Computed values

Crystal, Symmetry, Case, Functional, Remark, Formation energy with Fermi level in mid gap [eV]
3C-silicon carbide, "F-43m, #216", "antisite C on the Si sublattice (C_Si), in the growth that favours it most", r2SCAN with HSE06 band edges, -, 3.31
Cu2CdSnSe2S2, "Fmm2, #42", "In on the Cd site (In_Cd), in the growth that favours it most", r2SCAN with HSE06 band edges, -, 0.09
KNa2BO3, Pmmn, "interstitial H, in the growth that favours it most", r2SCAN with HSE06 band edges, -, 1.63
GeSi2O6, "C2/c, #15", "Al on the Si site (Al_Si), in the growth that favours it most", r2SCAN with HSE06 band edges, further charges may be stable, 0.79
C2H4K2N2O5, "P2_1/c, #14", "K monovacancy (V_K), site 4e at 0.19 0.74 0.22, in equilibrium with the phases into which the crystal would decompose", r2SCAN+rVV10 with HSE06 band edges, further charges may be stable, 0.91
MgPSeS2, "C2/m, #12", "N on the S site (N_S), in the growth that favours it most", r2SCAN+rVV10 with HSE06 band edges, further charges may be stable, 1.59
double perovskite Ba2ScTaO6, -, "O monovacancy (V_O), in the growth that favours it most", r2SCAN with HSE06 band edges, further charges may be stable, -1.31
chekhovichite (Bi2Te2O5(TeO3)2), -, "Sb on the Te site (Sb_Te), site 4e at 0.18 0.64 0.07, in the growth that favours it most", r2SCAN with HSE06 band edges, -, 0.82
rock-salt lead selenide, "Fm-3m, #225", "Bi on the Pb site (Bi_Pb), in the growth that favours it most", r2SCAN+rVV10 with HSE06 band edges, further charges may be stable, -0.01
Sr2TiO3F2, P4/nmm, "La on Sr's site, site 2c at 0.25 0.25 0.4, in the growth that favours it most", r2SCAN with HSE06 band edges, further charges may be stable, -0.63
high-pressure clinoenstatite (magnesium metasilicate), "C2/c, #15", "O monovacancy (V_O), site 8f at 0.12 0.27 0.13, in the growth that favours it most", r2SCAN with HSE06 band edges, further charges may be stable, 1.55
SiSeS, Cmmm, "Fe on Si's site, in the growth that favours it most", r2SCAN+rVV10 with HSE06 band edges, further charges may be stable, 0.85
Y4Ga2O9, "P2_1/c, #14", "F on the O site (F_O), site 4e at 0.19 0.01 0.61, in the growth that favours it most", r2SCAN with HSE06 band edges, further charges may be stable, -0.46
olivine-type magnesium thioaluminate, -, "Si on the Al site (Si_Al), site 4c at 0.41 0.25 0.91, in the growth that favours it most", r2SCAN with HSE06 band edges, further charges may be stable, 0.13
Cu2ZrTe3, "C2/m, #12", "antisite Cu on the Zr sublattice (Cu_Zr), in the growth that favours it most", r2SCAN+rVV10 with HSE06 band edges, further charges may be stable, 1.08
SrAg2SiS4, "I222, #23", "Sr monovacancy (V_Sr), in the growth that favours it most", r2SCAN with HSE06 band edges, -, -1.54